First-principles data

Within SevenNet-0 (machine-learned potential), a sheet of MnFeSSe (+2.4% uniaxial strain in its plane, at right angles to a shortest lattice vector) is found to have an E_strain of 1.645 meV per atom and an in-plane uniaxial stress (+ tensile, − compressive) of 0.711 N/m.

Au3Sb4Y3 (I-43d) (ε_biax = -1.2% in the (001) plane) was studied in r2SCAN, where its electron effective mass m* equals 0.26 mₑ.